Computed values

formula, case, theory, remark, average interatomic distance in the bonds that stretch [angstrom]
α-cristobalite SiO₂(101) with a trimethylsiloxy grafting density of 2.4 nm⁻² and 2.4 OH groups per nm², "band of the C-H stretch of CH3 bonded to Si (one mode per cell) at the reacting site after the step O-H* + HfCl4 → O-HfCl3* + HCl, 1.6 nm² per periodic cell", rev-vdW-DF2, one of several forms of this termination; the product may have lower forms, 1.102